Computed values

Formula; System; Theory; Remark; Upper bound on log10(k∞/s⁻¹) at 200 °C; Upper bound on log10(k∞/s⁻¹) at 300 °C; Upper bound on log10(k∞/s⁻¹) at 400 °C
gas-phase reaction SbH2(SH) → SbH2 + SH; -; a collision-limit estimate on PBE0-D3(BJ); not checked against measurements; -10.6; -5.8; -2.5
gas-phase reaction SnMe2(OH)2 → SnMe(OH)2 + Me; -; a collision-limit estimate on PBE0-D3(BJ); not checked against measurements; -11.9; -6.6; -2.9
gas-phase reaction InH2Br → InHBr + H; -; a collision-limit estimate on r2SCAN-D4//PBE0-D3(BJ); not checked against measurements; -13.5; -8.2; -4.5
gas-phase reaction BCl2(hfac) → BCl2 + hfac; hfac: hexafluoroacetylacetonato; a collision-limit estimate on ωB97M-V//PBE0-D3(BJ); not checked against measurements; -38.5; -28.0; -20.7
the gas-phase reaction [GaH2(NH2)]2 → 2 GaH2(NH2); -; a collision-limit estimate on r2SCAN-D4//PBE0-D3(BJ); not checked against measurements; -1.8; 1.9; 4.5
gas-phase reaction ReCp(CO)2(thf) → ReCp(CO)(thf) + CO; thf: tetrahydrofuran; a collision-limit estimate on PBE0-D3(BJ); not checked against measurements; -11.9; -6.6; -2.9
the gas-phase reaction SiH3(vinyl) → SiH3 + vinyl; -; a collision-limit estimate on ωB97M-V//PBE0-D3(BJ); not checked against measurements; -26.2; -18.4; -12.9
gas-phase reaction Cr(CO)5(NMe3) → Cr(CO)5 + NMe3; -; a collision-limit estimate on r2SCAN-D4//PBE0-D3(BJ); not checked against measurements; 5.5; 8.0; 9.7
gas-phase reaction Cr(CO)5(PF3) → Cr(CO)5 + PF3; -; a collision-limit estimate on ωB97M-V//PBE0-D3(BJ); not checked against measurements; 0.6; 3.8; 5.9
the gas-phase reaction Ge(dmae)2 → Ge(dmae) + dmae; dmae: 2-dimethylaminoethoxo; a collision-limit estimate on ωB97M(2)//PBE0-D3(BJ); not checked against measurements; -23.6; -15.8; -10.2
gas-phase reaction Fe(tfac)2 → Fe(tfac) + tfac; tfac: trifluoroacetylacetonato; a collision-limit estimate on r2SCAN-D4//PBE0-D3(BJ); "not checked against measurements; a ground state's spin is unsure"; -35.3; -25.5; -18.6
gas-phase reaction PH → P + H; -; a collision-limit estimate on r2SCAN-D4//PBE0-D3(BJ); not checked against measurements; -18.8; -12.9; -8.8
gas-phase reaction Ti(NMe2)3(OSiMe3) → Ti(NMe2)3 + OSiMe3; -; a collision-limit estimate on CCSD(T)//PBE0-D3(BJ); not checked against measurements; -40.4; -29.9; -22.6
gas-phase reaction CoCl2(NHMe2) → CoCl2 + HNMe2; -; a collision-limit estimate on ωB97M(2)//PBE0-D3(BJ); not checked against measurements; 3.4; 5.8; 7.5
gas-phase reaction SnMe(NH2)3 → SnMe(NH2)2 + NH2; -; a collision-limit estimate on PBE0-D3(BJ); not checked against measurements; -14.0; -8.3; -4.4
the gas-phase reaction Ru(CO)4(PEt3) → Ru(CO)3(PEt3) + CO; -; a collision-limit estimate on r2SCAN-D4//PBE0-D3(BJ); not checked against measurements; 0.8; 3.8; 5.9